formula  case  method  ⟨Z*⟩ of La [e]  ⟨Z*⟩ of Hf [e]  ⟨Z*⟩ of Zr [e]  ⟨Z*⟩ of Ta [e]  ⟨Z*⟩ of O [e]
polar orthorhombic (Pca21) Hf0.5Zr0.5O2 with La on 6.25% of the cation sites and Ta on 6.25% of the cation sites  (001) film at +2% biaxial strain, one quasi-random Hf14Zr14La2Ta2O64 cell  r²SCAN+rVV10  4.31  5.26  5.35  6.22  -2.65